Calculated properties

[RPBE//r2SCAN+rVV10] Ge(111)–H (one H per surface Ge) after uptake of 0.8 O per nm², reaction O(g) → O(surface), 1.25 nm² surface cell (remark: r2SCAN+rVV10 missed its lab check on metals): mean reaction energy (from zero up to this coverage) = -5.16 eV